Simulation summary

[r2SCAN] orthorhombic CoRhIn₄ (Pmmm), 2 + 2 superlattice: mass density = 8.486 g cm⁻³, ⟨dNN⟩ = 2.684 Å, lattice parameter a = 2.967 Å, lattice parameter b = 4.534 Å, cell parameter along the c axis = 18.07 Å, average distance d_avg from Rh to the 10 nearest atoms = 2.780 Å
[PBEsol] hexagonal NpAlGa (P6/mmm), 2 + 2 superlattice: mass density = 10.27 g cm⁻³, ⟨dNN⟩ = 2.729 Å, lattice parameter a = 4.739 Å, cell parameter along the c axis = 11.10 Å, average distance d_avg from Ga to the 11 nearest atoms = 2.906 Å, average distance d_avg from Al to the 11 nearest atoms = 2.942 Å
[r2SCAN] tetragonal MgCdY₆Al₄ (P4/mmm), 1 + 1 superlattice: mass density = 4.398 g cm⁻³, ⟨dNN⟩ = 3.143 Å
[r2SCAN] trigonal dizirconium carbide (Zr₂C) (P3̄m1): mass density = 6.164 g cm⁻³, ⟨dNN⟩ = 2.303 Å, lattice parameter a = 3.331 Å, cell parameter along the c axis = 5.452 Å, average distance d_avg from Zr to the 3 nearest atoms = 2.303 Å
[HSE06] Ag4SiGeS2Te4 (Cm), 1 + 1 superlattice: mass density = 5.546 g cm⁻³, ⟨dNN⟩ = 2.448 Å, lattice parameter a = 7.425 Å, lattice parameter b = 13.25 Å, cell parameter along the c axis = 6.736 Å, lattice parameter β (conventional cell) = 90.91 deg
[r2SCAN] monoclinic In₂Ga₂AsPSb₂ (P2), 1 + 1 superlattice: mass density = 5.343 g cm⁻³, ⟨dNN⟩ = 2.543 Å, lattice parameter a = 6.040 Å, lattice parameter b = 6.099 Å, cell parameter along the c axis = 6.062 Å, lattice parameter β (conventional cell) = 90.21 deg
[r2SCAN] LaFe2Sn2 (I4/mmm): mass density = 7.336 g cm⁻³, ⟨dNN⟩ = 2.787 Å, lattice parameter a = 4.315 Å, cell parameter along the c axis = 11.87 Å, average distance d_avg from Fe to the 8 nearest atoms = 2.845 Å
[HSE06] Cs3RbK2BiAs (P3m1), 1 + 1 superlattice: mass density = 3.609 g cm⁻³, ⟨dNN⟩ = 3.682 Å, lattice parameter a = 6.186 Å, cell parameter along the c axis = 11.75 Å, average distance d_avg from Bi to the 11 nearest atoms = 3.946 Å, average distance d_avg from As to the 11 nearest atoms = 3.871 Å
[r2SCAN] rhombohedral Hf₃Ti₃Te₄Se₂ (R32), 1 + 1 superlattice: mass density = 8.858 g cm⁻³, ⟨dNN⟩ = 2.753 Å, lattice parameter a = 6.311 Å, cell parameter along the c axis = 21.97 Å, average distance d_avg from Hf to the 6 nearest atoms = 2.833 Å, average distance d_avg from Ti to the 6 nearest atoms = 2.748 Å
[r2SCAN] monoclinic Au₃GaTe₂Se₂ (Cm), 2 + 2 superlattice: mass density = 8.153 g cm⁻³, ⟨dNN⟩ = 2.538 Å, lattice parameter a = 12.14 Å, lattice parameter b = 8.481 Å, cell parameter along the c axis = 8.494 Å, lattice parameter β (conventional cell) = 90.10 deg
[r2SCAN] CaLaTeSe (P4/mmm), 3 + 3 superlattice: mass density = 5.226 g cm⁻³, ⟨dNN⟩ = 3.039 Å, lattice parameter a = 4.440 Å, cell parameter along the c axis = 18.64 Å, average distance d_avg from Se to the 6 nearest atoms = 3.091 Å, average distance d_avg from Te to the 6 nearest atoms = 3.167 Å
[PBEsol] CrFePt6 (Pmma), 2 + 2 superlattice: mass density = 18.44 g cm⁻³, ⟨dNN⟩ = 2.721 Å, lattice parameter a = 5.456 Å, lattice parameter b = 3.861 Å, cell parameter along the c axis = 10.93 Å, average distance d_avg from Cr to the 12 nearest atoms = 2.734 Å